| Compound | Space group | Functional | Minimum direct gap minus fundamental gap from HSE06 with spin-orbit coupling [eV] | Spin–orbit lowering of the HSE06 gap E_g [eV] |
|---|---|---|---|---|
| CsAuP | C2/m | HSE06 with spin-orbit coupling | 0.53 | 0.02 |